| compound | space group | case | measured | method | result |
|---|---|---|---|---|---|
| anatase-type SnO2 | No. 141 | - | SnO2 (cassiterite, P42/mnm): density 6.99 g/cm³ (pure material) | DFT (LDA) | density 6.214 g/cm³; mean distance to the nearest neighbour 2.045 Å; lattice constant a 3.977 Å; lattice constant c 10.18 Å; mean distance from the Sn site to its 6 nearest neighbours 2.053 Å |
| Cu2O | No. 224 | +1.2% equibiaxial strain in (110) | unstrained Cu2O (cubic, Pn-3m): density 6 g/cm³ | DFT-PBEsol | density 6.261 g/cm³; mean distance to the nearest neighbour 1.834 Å; shortest distance from O to its first shell of neighbours 1.833 Å; longest distance from O to its first shell of neighbours 1.835 Å; strain normal to the (110) plane -2.232 % |